Crystal; Symmetry; System; Functional; Remark; Result
tetragonal (P42/nmc) Hf0.5Zr0.5O2 with Gd on 6.25% of the cation sites and compensating vacancies on 1.56% of the O sites; -; clamped to the polar phase's (111) plane at -3% biaxial strain, in its own lowest orientation, one quasi-random Hf15Zr15Gd2O63 cell; r²SCAN+rVV10; "not checked against measurements; the tetragonal cell is distorted, and is tetragonal only on average"; "pseudocubic lattice parameter, shortest axis 5.110 Å; intermediate edge length of the pseudocubic cell 5.120 Å; length of the longest pseudocubic cell edge 5.211 Å"
reaction Ru(acac)3* → Ru(CH3C(O)CHC(CH2)O)(acac)2* + H* on Ru(0001) precovered with 5.0 H per nm²; -; 1.59 nm² cell, acac: acetylacetonate; r²SCAN+rVV10//rev-vdW-DF2; "the same calculation in rev-vdW-DF2 missed its lab check on clean surfaces' barriers; the search may have missed a lower arrangement of the layer; any barrier to entering the layer is left out"; TS energy vs. gas-phase reactant -3.48 eV
ZrCuSn; Pnma, no. 62; structure optimized with r2SCAN, axes chosen so that c > a > b; LAK; -; specific Sharvin conductance, (111) plane 0.341 ×10¹⁵ S/m²
P_Ti defect at a depth of 1.3 Å in Si-terminated C49-TiSi₂(021); -; axes a < c < b, P relaxes off the site; RPBE on rescaled rev-vdW-DF2 geometries; "the same calculation in rev-vdW-DF2 missed its lab check on pure metals; the real surface would probably be partly covered by its own adatoms; metastable, as the impurity lies lower away from the site"; substitutional impurity formation energy (μ_P set by gaseous PH₃ minus 3/2 H₂, μ_Ti by bulk solid Ti) 2.40 eV
2×1-reconstructed (100) face of silicon with each row consisting of identically oriented OH–Si–Si–H dimers; -; band of the bend of SiH bonded to three Si (2 modes per cell) at the reacting site after the step O-H* + HfCl4 → O-HfCl3* + HCl, slab model with a cell area of 1.2 nm²; DFT (PBEsol); "not checked against measurements; the product may have lower forms; rough, from few k-points"; total in-plane IR intensity per cell (both components added) 490 km/mol
TaN; P6̄m2, no. 187; isolated 1.78 nm thick (101̄0) slab, thickness: 14 atomic layers, surfaces: nonequivalent, top termination: Ta; PBEsol on rescaled r²SCAN geometries; this method missed its lab check on elements' work functions; average work function of the top and bottom surfaces 5.43 eV
beta-Ga2O3; C2/m; P on O's site, threefold (two tetrahedral Ga neighbors) O site, charge +1, P relaxed off the site, no free-carrier scattering, 1e20 defects/cm³; HSE06 (partly with r²SCAN force constants) + T-matrix and Boltzmann transport; "the same calculation in r2SCAN missed its lab check on dopants that give free carriers; the defect's scattering is probably a little low; the longest shear waves are probably too slow"; mean inverse phonon lifetime at 1 THz from defect-induced force-constant changes alone 0.34 ns⁻¹
the reaction CH3CHCH2* → CH2CHCH2* + H* on Co/Si-terminated CoSi2(110); -; -; harmonic transition-state theory on rev-vdW-DF2; this method missed its lab check on barriers; "log10(kf/s⁻¹) at 200 °C 4.9; log10(kf/s⁻¹) at 300 °C 6.3; log10(kf/s⁻¹) at 400 °C 7.3; log10 of the backward rate constant in site⁻¹ s⁻¹ at 300 °C and unit coverages 9.3; reactive sticking coefficient at 300 °C (log10) -0.4"
SiMe3(NHSiMe3) adsorbed on bare β-Mo2N(001); -; 0.69 intact molecules per nm²; vdW-DF2; "the same calculation in r2SCAN+rVV10 missed its lab check; the surface is metastable, as it has a lower form; at best metastable, as a reacted form is lower in r2SCAN+rVV10"; Ead (negative values indicate attraction to the surface) -0.65 eV
SiH₃CH₃* → CH₃* + SiH₃* step on the ScSi(010) slab with Sc and Si in its terminating layer (bulk axis order c < a < b); -; -; rev-vdW-DF2; this method missed its lab check; "reaction barrier measured from the adsorbed reactant 0.59 eV; TS energy vs. gas-phase reactant -0.50 eV"
C; Fd3̄m, no. 227; Y on a lattice site (YC), charge -1, defect conc. 1E20 cm-3, w/o free-carrier scattering; PBEsol (partly with r²SCAN force constants) + T-matrix and Boltzmann transport; "the same calculation in r2SCAN missed its lab check on dopants that give free carriers; from a small supercell, whose images affect the defect strongly"; "mean inverse phonon lifetime at 4 THz from defect-induced force-constant changes alone 10 ns⁻¹; mean inverse phonon lifetime at 6 THz from defect-induced force-constant changes alone 310 ns⁻¹; mean inverse phonon lifetime at 8 THz from defect-induced force-constant changes alone 450 ns⁻¹; mean inverse phonon lifetime at 12 THz from defect-induced force-constant changes alone 100 ns⁻¹; mean inverse phonon lifetime at 16 THz from defect-induced force-constant changes alone 180 ns⁻¹; mean inverse phonon lifetime at 24 THz from defect-induced force-constant changes alone 130 ns⁻¹"
SiH₃SiH₂* dissociation into SiH₃* and SiH₂* on Mo(111); -; -; harmonic transition-state theory on r²SCAN+rVV10//rev-vdW-DF2; the same calculation in rev-vdW-DF2 missed its lab check on barriers; "log10(kf/s⁻¹) at 200 °C 11.3; log10(kf/s⁻¹) at 300 °C 11.5; log10(kf/s⁻¹) at 400 °C 11.7; log10 of the backward rate constant in site⁻¹ s⁻¹ at 300 °C and unit coverages -7.5"
clean tungsten (110) surface; -; "reaction SiH3(NSi2H6) → SiH2(NSi2H6)* + H* at a full inhibitor layer of aniline (bound by aniline → C6H6N* + ½ H2; 2.0 per nm²), less one molecule per cell,, 1.48 nm² periodic slab model"; r²SCAN+rVV10; not checked against measurements; "transition-state energy referenced to the reactants at infinite separation -6.26 eV; activation energy Ea referenced to the adsorbed state 0.02 eV; inhibitor-induced shift in transition-state energy (inhibited minus uninhibited surface, each at its best site) 0.66 eV; E(adsorbed products) − E(separated reactants) -6.62 eV"
α-Al₂O₃; R3̄c, no. 167; substitutional Nb impurity at the Al site (NbAl), charge state +2; r2SCAN meta-GGA; -; "radial distance R of the 3 nearest O atoms from Nb 1.89 Å; longitudinal force constant ΦL(Nb–O) for the 3 O atoms nearest to Nb 18.7 eV/Å²; interatomic distance r between Nb and its 4th–6th closest O atoms 2.05 Å; bond-stretching force constant k between Nb and its 4th through 6th closest O atoms 6.1 eV/Å²"
alpha-quartz SiO₂; -; interstitial O (Oᵢ), total magnetization (μB): 1 for q = -1, 0 for q = -2, metastable minimum for q = -2; HSE06 hybrid DFT; -; "ε(2-/-) − Ev 4.74 eV; Ec − ε(2-/-) 3.08 eV"
electron-induced cleavage of a free SiO(OH) molecule into neutral SiO, the OH⁺ fragment ion and 2 outgoing electrons; -; -; ωB97M-V//ωB97X-D3(BJ); not checked against measurements; 0 K thermochemical threshold energy 15.46 eV
InGaZnO₄ (amorphous, bare surface); -; O atom (bonded to C) of intact adsorbed CO, coverage = 0.86/nm2; PBEsol ΔSCF on r²SCAN+rVV10 geometries; "not checked against measurements; one small patch, and a learned potential made the glass; a bond of the surface opens"; EB(O 1s) − EB(O 1s, O bonded to C in CO gas) -6.00 eV
beta-Si₃N₄; -; substitutional P impurity at the Si site neighboring the H interstitial (P(Si)–Hᵢ), q = +1, S = 1/2, approximately C1 symmetry; DD-PBE0 on HSE06 geometries; this charge is never the stable one; "combined contribution of all hydrogen atoms to the net spin magnetisation 0.81 electrons; combined contribution of all nitrogen atoms to the net spin magnetisation 0.18 electrons; combined contribution of all phosphorus atoms to the net spin magnetisation 0.00 electrons; combined contribution of all silicon atoms to the net spin magnetisation 0.00 electrons"
an adatom of Mo on the Se face on free-standing monolayer MoSSe (Janus 2H); -; -; dielectric-dependent range-separated hybrid r²SCAN; -; "highest stable charge state 1 e; lower limit of the stable charge-state range 0.00 e"
substitutional F on the S site in freestanding 1T-HfS₂ monolayer; -; -; rev-vdW-DF2; -; q at EF = E_VBM + Eg/2 1 e
clean copper (111) surface; -; full inhibitor layer of bis(dimethylamino)dimethylsilane (bound by SiMe2(NMe2)2 → SiC6H17N2* + ½ H2), supercell area 1.48 nm², surface density 2.0 molecules per nm²; RPBE//r²SCAN+rVV10; "r2SCAN+rVV10 missed its lab check on layers' densities and losses; the full layer is unfavourable at 200 °C and 100 Pa; this layer may not form"; "mean reaction energy per molecule 2.24 eV; reaction energy of putting back the most weakly held molecule 1.97 eV"
MoI₂; Cmce, no. 64; -; r²SCAN+rVV10//rev-vdW-DF2; on a k-mesh that can miss the band edges; theoretical electronic band gap 1.9 eV
gas-phase dissociation Mo(CO)5(PMe3) → Mo(CO)5 + PMe3; -; -; ωB97M-V//ωB97X-D3(BJ); not checked against measurements; bond cleavage energy at 0 K 1.93 eV
CH3C(CH)CH2 adsorbed on Al-terminated RuAl(100); -; -; RPBE//rev-vdW-DF2; the same calculation in rev-vdW-DF2 missed its lab check; ΔE_form (ref. CH₄(g) and H₂(g)) 4.39 eV